[PBEsol] BaCaZr2O6 [Fm-3m] (remark: doubtful: the cell and its end members may not have kept one structure): formation energy referenced to the Pm-3m phases of BaZrO3 and CaZrO3 = 6.353 meV atom⁻¹